DFT results

When Al2STe2 [Imm2, No. 44] is calculated with r2SCAN+D3(BJ) (remark: doubtful: it includes the strain energy of another functional's geometry), the energy of formation is -0.8 eV per atom.